crystal  case  functional  remark  result
low-density amorphous InGaZnO4 (5.53 g/cm³)  O atom (bonded to 3 In and 1 Zn at 2.15 to 2.19 Å), non-defective cell, melt-quench realization 8  r²SCAN  such values missed their lab check; a learned potential made the glass  ¹⁷O quadrupolar coupling constant C_Q 4.77 MHz; EFG asymmetry parameter η 0.43
In-Ga-Zn oxide (amorphous, 3:1:2 metal atomic ratio)  O atom (bonded to 2 In and 2 Zn; 3.27 Å from the defect) at interstitial H (charge -1; as a hydroxyl; nearest metals Zn at 2.2 Å, In at 2.5 Å, In at 2.7 Å, Ga at 3.3 Å and Ga at 3.3 Å)  HSE06 on r2SCAN geometries  such values missed their lab check; a learned potential made the glass; the structure isn't a minimum in HSE06; it may ionize in a larger cell; metals trap two of the electrons, and in HSE06 such forms are almost never as stable as charge +1; includes a lasting rearrangement of the glass  ¹⁷O quadrupolar coupling constant C_Q -3.39 MHz
In-Ga-Zn oxide (amorphous, 2:3:1 metal atomic ratio)  O atom (bonded to 2 In and 1 Ga at 1.81 to 2.16 Å), non-defective cell, melt-quench realization 2  r2SCAN with semicore states  such values missed their lab check; a learned potential made the glass  ¹⁷O quadrupolar coupling constant C_Q 4.23 MHz
amorphous In-Ga-Zn oxide (In:Ga:Zn = 1:1:4)  O atom (bonded to 1 Ga and 2 Zn; 3.63 Å from the defect) at interstitial H (charge -1; as a hydroxyl; nearest metals Zn at 2.5 Å, Zn at 2.6 Å, In at 2.7 Å, In at 2.8 Å and Zn at 2.9 Å)  r²SCAN  such values missed their lab check; a learned potential made the glass; it may ionize in a larger cell; metals trap two of the electrons, and in HSE06 such forms are almost never as stable as charge +1  ¹⁷O quadrupolar coupling constant C_Q 3.58 MHz; EFG asymmetry parameter η 0.64
In-Ga-Zn oxide (amorphous, 5:1:3 metal atomic ratio)  O atom (neighbours Ga at 1.88 Å (which has 5 O), Zn at 1.90 Å (3 O), In at 2.22 Å (6 O), In at 2.51 Å (6 O); 3.14 Å from the defect) at an O vacancy holding one H (charge +1; as H on metal; the missing O was bonded to 1 Ga and 2 Zn; nearest metals Ga at 1.8 Å, Zn at 2.0 Å, Zn at 2.3 Å, Zn at 2.9 Å and Zn at 3.2 Å)  r²SCAN  such values missed their lab check; a learned potential made the glass  ¹⁷O quadrupolar coupling constant C_Q 3.07 MHz; EFG asymmetry parameter η 0.24
In-Ga-Zn oxide (amorphous, 4:2:3 metal atomic ratio)  O atom (bonded to 3 In and 1 Zn at 2.00 to 2.23 Å), non-defective cell, melt-quench realization 5  r2SCAN with semicore states  such values missed their lab check; a learned potential made the glass; the sign means little, as η is near 1  ¹⁷O quadrupolar coupling constant C_Q -2.39 MHz
In-Ga-Zn oxide (amorphous, 5:1:6 metal atomic ratio)  O atom (bonded to 2 In and 2 Zn; 3.16 Å from the defect) at an O vacancy holding one H (charge +1; as H on metal; the missing O was bonded to 1 In and 3 Zn; nearest metals Zn at 1.8 Å, In at 2.1 Å, Zn at 2.4 Å, Zn at 2.4 Å and In at 3.6 Å)  LAK on r2SCAN geometries  such values missed their lab check; a learned potential made the glass  ¹⁷O quadrupolar coupling constant C_Q 1.92 MHz
non-crystalline In-Zn oxide of metal composition In:Zn = 1:1  O atom (of a hydroxyl; neighbours In at 2.19 Å (which has 5 O), In at 2.48 Å (6 O), In at 2.56 Å (6 O); H at 0.969 Å; 0.97 Å from the defect) at interstitial H (charge +1; as a hydroxyl; nearest metals Zn at 2.3 Å, Zn at 2.5 Å, In at 2.6 Å, Zn at 2.9 Å and In at 2.9 Å)  r²SCAN  such values missed their lab check; a learned potential made the glass  ¹⁷O quadrupolar coupling constant C_Q -6.21 MHz; EFG asymmetry parameter η 0.56
amorphous In-Ga-Zn oxide (In:Ga:Zn = 1:2:1)  O atom (bonded to 1 In and 2 Ga; 3.50 Å from the defect) at interstitial H (charge -1; as a hydroxyl; nearest metals In at 2.5 Å, In at 2.6 Å, In at 2.6 Å, Ga at 2.9 Å and In at 3.0 Å)  HSE06 on r2SCAN geometries  such values missed their lab check; a learned potential made the glass; it may ionize in a larger cell; metals trap two of the electrons, and in HSE06 such forms are almost never as stable as charge +1; includes a lasting rearrangement of the glass  ¹⁷O quadrupolar coupling constant C_Q 6.09 MHz
In-Ga-Zn oxide (amorphous, 4:1:1 metal atomic ratio)  O atom (bonded to 3 In at 2.04 to 2.15 Å), non-defective cell, melt-quench realization 1  HSE06 on r2SCAN geometries  such values missed their lab check; a learned potential made the glass  ¹⁷O quadrupolar coupling constant C_Q 5.49 MHz
amorphous In-Ga-Zn oxide (In:Ga:Zn = 3:2:1)  O atom (bonded to 2 In and 1 Zn at 2.06 to 2.09 Å), defect-free, quenched sample 1  r2SCAN with semicore states  such values missed their lab check; a learned potential made the glass  ¹⁷O quadrupolar coupling constant C_Q 3.17 MHz
amorphous Ga2O3  O atom (bonded to 3 Ga at 1.83 to 2.07 Å), non-defective cell, melt-quench realization 3  r2SCAN with semicore states  such values missed their lab check; a learned potential made the glass  ¹⁷O quadrupolar coupling constant C_Q 4.32 MHz